{"compound": "(C4H3O2N2F)(C2H3OF3)", "space_group": "P21", "method": "r2SCAN+rVV10", "bulk modulus [GPa]": 17}
{"compound": "MnFe3Al4", "space_group": "I4/mmm", "method": "r2SCAN meta-GGA", "bulk modulus [GPa]": 117}